{"compound": "Ir2 Mo1", "space_group": "#191", "system": "at the lattice parameters of MoNi2", "method": "WC", "near-Fermi-level density of states (DOS, window half-width ≈ 0.2 eV) [states/eV per atom]": 0.685}